First-principles data

Within r²SCAN+rVV10, orthorhombic BaAg2(112)/bcc cesium(110) is found to have a work of separation of 0.536 J/m2, a minimum distance across the interface d_min of 3.55 Å and a work function of BaAg2 minus that of Cs of 0.661 eV.

P63/mmc Mo2GaC(0001) on Pbcn BiVO4(001) was studied in r²SCAN+rVV10 (remark: this method failed a lab check: work of separation), where its work of separation equals 2.45 J/m2.